DFT results

Q: What does DFT (r2SCAN) give for a Zn atom (bonded to 4 O; 3.54 Å from the defect) at interstitial H (charge -1; as H on metal; nearest metals Zn at 1.6 Å, In at 1.8 Å, Ga at 2.5 Å, Zn at 3.0 Å and In at 3.2 Å) in a-InGaZnO₄ (cooling rate 270 K/ps) (remark: such values missed their lab check; a learned potential made the glass; usually not the lowest form at this charge)?
A: The quadrupole coupling C_Q of ⁶⁷Zn is 20.0 MHz and the field-gradient asymmetry η is 0.52.